- Sr2Zn3In4Ga (P-4m2): DFT-r2SCAN volumetric mass density 6.23 g/cm³
- BaAu3In2 (Cmcm, no. 63): DFT-r2SCAN volumetric mass density 10.5 g/cm³
- In3Sn5 (Pmmm, no. 47): DFT-r2SCAN volumetric mass density 7.22 g/cm³
- NaBe2(BO3)F2 (C2, no. 5): DFT-r2SCAN volumetric mass density 2.43 g/cm³